Calculated properties

At the r2SCAN meta-GGA level, the (100) facet of orthorhombic Ti2RuCoSi2 (Pmn21, no. 31) (7.6 Å thin film) shows an E_surf of 2.63 J m⁻².
At the SOGGA level, YTaNbGe2 (F222) (remark: doubtful: it includes the strain energy of another functional's geometry) shows an energy relative to the composition-weighted average of YTa2Ge2 and YNb2Ge2 in their I4/mmm forms of -0.206 meV per atom.
According to HSE06+D3(BJ), an ultrathin sheet of orthorhombic GeSeTe (Pmm2, no. 25) (N = 5 layers) has a near-Fermi-level density of states (DOS, window half-width ≈ 0.2 eV) of 0.187 states/eV per atom.
According to MS-PBEl, orthorhombic HfZr2AlN (Cmcm, no. 63) has an E_form of -0.97 eV atom⁻¹.
According to GGA-PBEsol, orthorhombic AuCu4 (Immm, no. 71) has an E_form of -0.01 eV atom⁻¹.
At the HISS level, Zn substituting for In in Pd8In2Bi (Cmmm) (1 in 6) shows a near-Fermi-level density of states (DOS, window half-width ≈ 0.4 eV) of 0.217 states/eV per atom.
According to HSE06 hybrid DFT, a neutral O vacancy in double perovskite Ba2CdWO6 (Fm-3m, no. 225) (supercell of 30 atoms) has a theoretical max. energy gap near EF of 1.796 eV and a theoretical energy separation between the highest filled and lowest empty states of 1.720 eV.
According to TASK, the (100) facet of tetragonal InAl4PSb4 (I-4, no. 82) (9.6 Å thin film) has an EA of 4.21 eV.